{"compound": "C1 N1 Ti2", "space_group": "R-3m", "method": "PBE", "cell length a [Å]": 3.030, "c [Å]": 14.89, "density [g/cc]": 5.122, "average nearest-neighbor distance [Å]": 2.142}
{"compound": "B2 Mn5 Si1", "space_group": "I4/mcm", "method": "vdW-DF", "remark": "doubtful: it includes the strain energy of another functional's geometry", "formation energy per atom [eV atom⁻¹]": -0.35}
{"compound": "γ-TiH", "space_group": "P42/mmc", "method": "r2SCAN", "electronic DOS in a window of about ±0.2 eV centered on the Fermi energy [states/eV per atom]": 0.449}
{"compound": "Au2Al2Se3Te", "space_group": "C2", "method": "BLYP+U", "volume per atom [Å³/atom]": 28.7}
{"compound": "Mo4 W1", "space_group": "I4/m", "system": "(100) plane strained biaxially by +1.5%", "method": "PBE", "electronic DOS in a window of about ±0.2 eV centered on the Fermi energy [states/eV per atom]": 0.577}
{"compound": "CaCdF4", "space_group": "P4/mmm", "method": "PBE", "volume per atom [Å³/atom]": 13.8}
{"compound": "Ge1 Si2 Sn1", "space_group": "Pmma", "system": "-0.8% [100] uniaxial strain", "method": "SevenNet-0 (machine-learned potential)", "volume per atom [Å³/atom]": 24.3}
{"compound": "Al1 In1 N2", "space_group": "P3m1", "system": "+1.5% [0001] uniaxial strain", "method": "PBE+D3(BJ)", "volume per atom [Å³/atom]": 13.1}